ScPdGa5 (#123) was studied in HSE06, where its incompressibility equals 90 GPa.
Co2PtPdSi2 (#99) (uniaxial strain ∥ [110]: +1.5%) was studied in r2SCAN, where its cell volume per atom equals 12.6 A^3/atom.